Task: estimate the DFT (PBEsol) result for orthorhombic SnCdZn3Ag3 (space group Pmm2, no. 25) (-0.8% (100) biaxial strain).
Answer: avg. in-plane stress (+ = tension) -0.757 GPa